Computed values

[r2SCAN with semicore states] amorphous In-Ga-Zn oxide (In:Ga:Zn = 1:2:1), In atom (bonded to 5 O at 2.08 to 2.27 Å), defect-free, quenched sample 3 (remark: such values missed their lab check, which had only other elements; a learned potential made the glass; the sign means little, as η is near 1): quadrupole coupling C_Q of ¹¹⁵In = 118 MHz